DFT results

Crystal & Case & Theory & Shortest bond length O-Ru [Å] & Longest bond length O-Ru [Å] & Bond length O-Zr (to the adsorbate) [Å] \\
\hline
O(2×2)/Ru(0001) surface with hcp-site O at 1/4 ML coverage & surface O atom (bonded to 3 Ru, and to Zr of the adsorbate; 0.1 Å above the adsorbate-free surface's top heavy atom) beside intact adsorbed ZrCp(NMe2)3, adsorption density 0.99 nm⁻² & r2SCAN+rVV10 & 2.03 & 2.11 & 2.20 \\